formula  space group  system  theory  remark  result
MgLi2SiSe3S  #1  -  PET-OMAD-S (machine-learned potential)  -  bulk modulus B 36 GPa
Al2NP  #26  at 12 gigapascals  HSE06 hybrid DFT  -  theoretical band gap Eg 1.50 eV
Mg5S4Te  I-4m2  -  SevenNet-0 (machine-learned potential)  -  formation energy from the elements -1.29 eV per atom
CuPdCd2P2  #187  -  MACE-MPA-0 (machine-learned potential)  -  formation energy from the elements 0.00 eV per atom
PtIr2Ti3  #123  (001) in-plane biaxial strain of -1.2%  r2SCAN meta-GGA  -  out-of-plane strain ε⊥ for the (001) orientation 0.995 %
AlCu2AgO4  #121  -  HISS  -  V/N 11.2 Å³ per atom
ordered Ga1.5Al0.5NAs  #25  -  HSE06 hybrid DFT  -  electronic density of states near the Fermi level (within about 0.2 eV) 0.050 states/eV per atom
CaSi2O5  #15  in the CaGe2O5 lattice  r2SCAN meta-GGA  -  static dielectric constant 14.0
IrSrCsH6  #216  -  AK13  -  ε∞ (isotropic average) 2.904; polarization-averaged long-wavelength refractive index 1.704; ne − no 0.000
MgAuSb  F-43m  -  r2SCAN meta-GGA  -  V/N 22.6 Å³ per atom
Ga3SbS3  #8  -  HSE06 hybrid DFT  -  V/N 25.5 Å³ per atom
FeNaO3  #167  -  CHGNet 0.3.0 (machine-learned potential)  not the ground state; without LO-TO splitting  ω_max(Γ) 547 cm⁻¹